r2SCAN ΔSCF run on low-density amorphous InGaZnO4 (4.75 g/cm³), Zn atom (neighbours O at 1.85 and 1.96 Å; H at 1.55 Å; nearest metal In at 3.24 Å; 1.55 Å from the defect) at interstitial H (charge -1; as H on metal; nearest metals Zn at 1.6 Å, In at 2.5 Å, Zn at 2.7 Å, Zn at 3.0 Å and In at 3.1 Å) (remark: not checked against measurements; a learned potential made the glass; usually not the lowest form at this charge; includes a lasting rearrangement of the glass; without the cell's charged background, about 0.2 eV higher per unit of positive charge) finished: XPS chemical shift ΔE_b of the Zn 2p level relative to its mean in the defect-free film = 0.69 eV
ωB97M-V/C-PCM//B3LYP-D4 run on Si nitride Si-N bond cleavage by HF2⁻ (Si(NH2)(OH)2-NHSiH3 cluster, aqueous phase), associative attack at 1 molar etchant, with 3 more water molecules included explicitly (remark: this method missed its lab check; probably overstates the barrier, as another protonated group would leave first; ωB97M-V's Si-N barriers are far below those from measured etch rates) finished: Δ‡G at 25 °C (greatest increase from the reactants or any preceding local minimum) = 59.3 kJ/mol, log10 of the per-bond transition state theory rate in s⁻¹ at 25 °C in 1 M etchant = 2.4
r2SCAN+rVV10 run on Ru(0001), with a full layer of H in fcc hollows, reaction aniline → NHPh* + H* (by N-H scission), 1.01 nm² cell (remark: not checked against measurements) finished: reaction energy with the products still adsorbed, referenced to the separated reactants = 1.00 eV
rev-vdW-DF2//r2SCAN+rVV10 run on AlN(10-10), with one NH2 on each top Al and one H on each top N, reaction N-H* + Hf(NMe2)4 → N-Hf(NMe2)3* + HNMe2 (first ligand exchange), 0.93 nm² cell (remark: not checked against measurements) finished: adsorption energy of the reactant before it reacts (negative values mean binding) = -0.82 eV, reaction energy from separated reactants to separated products = -0.56 eV, E(separated products, best site found) − E(separated reactants) = -0.67 eV, ΔE_rxn from the separated reactants to the adsorbed products, prior to desorption = -0.84 eV, desorption energy of the gas-phase product = 0.28 eV
r2SCAN on r2SCAN+rVV10 geometries run on a free-standing (001) film of 5 cation layers cut from rutile (P42/mnm) TiO2, bare (remark: not checked against measurements; these methods wrongly put other TiO2 phases below rutile) finished: energy with the rutile-structured bulk (P42/mnm) taken as zero = 967.9 meV per cation
transition-state theory on r2SCAN+rVV10 run on bare W(110) surface, Mo(CO)6 adsorbed on a full inhibitor layer of hexanethiol (bound by HexSH → C6H13S* + ½ H2; 6.1 per nm²), less one molecule per cell,, A = 1.48 nm², P = 10 Pa (remark: not checked against measurements; the reference layer relaxed to a lower form; with estimated vibrations) finished: log10 θ_eq of the intact molecule at 250 °C, neglecting reactions = -8.6
r2SCAN+rVV10 run on bare TiN(100), reaction MoCl5 → MoCl4* + Cl* at a full inhibitor layer of trichloro(propyl)silane (bound by Si(nPr)Cl3 → SiC3H7Cl2* + Cl*; 1.7 per nm²), less one molecule per cell,, 1.78 nm² cell (remark: an unconfirmed saddle; its electronic state is in doubt) finished: Bader charge of the reacting Ti atom at the transition state = 1.80 e, Bader charge of the reacting Mo atom at the transition state = 1.40 e, Bader charge of the reacting Cl atom at the transition state = -0.64 e
rev-vdW-DF2 run on the reaction SiCl2I* → SiClI* + Cl* on Ni/Si-terminated NiSi(111) (remark: this method missed its lab check) finished: forward activation barrier from the adsorbed reactant = 0.21 eV
HSE run on m-HfO2, W dopant on a Hf site, charge -1, spin 3/2, about C1 symmetry, nucleus: O with 3 Hf at 2.07 to 2.13 Å and 1 W at 2.72 Å, 2.72 Å from the atom with the most spin finished: ¹⁷O isotropic hyperfine coupling constant = -14.2 MHz, ¹⁷O anisotropic HFCC A_aniso (A∥ = A_iso + 2A_aniso) = -1.82 MHz, quadrupolar coupling constant χ of oxygen-17 = 1.78 MHz, nuclear quadrupole coupling asymmetry η = 0.39, spin density integrated over the atom's Voronoi cell = 0.061 electrons, s-orbital spin population in the atom's PAW sphere = 0.005 electrons
HSE06 on r2SCAN+rVV10 geometries run on nonpolar o-phase (Pbcn) ZrO2 (101) film with 3 layers of metal ions and vacuum on both sides, orientation given in the axes of a 5.0 × 5.6 × 5.2 Å cell, both faces clean (remark: not checked against measurements; the Pbcn crystal isn't quite a minimum; the film left that phase as it relaxed, and what it became depends on the search; the k-mesh can miss a band edge) finished: ionisation energy on the higher-vacuum-level side = 7.74 eV, ionization energy of the surface with the lower vacuum level = 7.65 eV, χ (face with higher E_vac) = 2.33 eV, χ (surface with lower E_vac) = 2.24 eV, calculated energy band gap (counting any surface states) = 5.41 eV
r2SCAN+rVV10 run on SiO2(101) surface in the α-cristobalite phase with a silanol number of 4.9 OH/nm² (single silanols), etch step (*O)3SiBr + HF(g) → (*O)3SiF + HBr(g) (HF replacing Br), lateral cell size: 1.63 nm² (remark: so low a frequency is only rough) finished: transition-state imaginary frequency ν‡ (lower limit) = 189 cm^-1
DFT-LDA run on TiO2 (anatase, 16 f.u.) with 2 of the Ti sites occupied by Sc and 1 of the O sites vacant, minimum-energy configuration among those sampled, fully optimized, Pm symmetry, axes as in undistorted anatase, ordered a ≤ b (remark: not checked against measurements) finished: lattice constant a = 3.752 Å, unit cell parameter b = 3.760 Å, lattice constant c = 9.634 Å, V_cell/Z = 33.98 Å^3, maximum deviation from 90° of the angles between lattice vectors = 0.2 degrees
r2SCAN + T-matrix run on 3C-SiC [F-43m, no. 216], I dopant on a C site, in the q = +3 charge state (remark: not checked against measurements; the defect's scattering is probably a little low; a weak resonance can come from the cell's size) finished: phonon frequency at the scattering resonance = 4.0 THz
detailed balance with unit sticking on r2SCAN+rVV10//rev-vdW-DF2 run on AlCl3 adsorbed on CoAl(110) exposing both Al and Co atoms (remark: the same calculation in rev-vdW-DF2 missed its lab check on binding energies; some starts fell apart, so it may be short-lived; the slab's lower magnetic state isn't used) finished: log₁₀ of the desorption rate coefficient in s⁻¹ at 200 °C = -5.1, log₁₀ of the desorption rate coefficient in s⁻¹ at 300 °C = -1.5, log₁₀ of the desorption rate coefficient in s⁻¹ at 400 °C = 1.1
ωB97M-V/SMD//B3LYP-D4 run on NH3 + Si(OH)3(N(SiH3)2) → Si(OH)3(NH2) + SiH3(NHSiH3) (in water), 1 M undissociated species in pure water, implicit solvent only (remark: checked against only a few measurements) finished: free-energy change ΔG from reactants to products at 25 °C = 4.7 kJ/mol, electronic reaction energy = 16.3 kJ/mol
r2SCAN on PBEsol geometries run on Rh [Fm-3m, no. 225], In_Rh at the 60° 1/2⟨110⟩ dislocation, b = 1/2⟨110⟩, line direction ⟨110⟩, slip plane (111), defect spacing of 8.0 Å along the line (remark: this method missed its lab check in other metals) finished: dislocation binding energy E_b (E_b > 0 means attraction) = 0.67 eV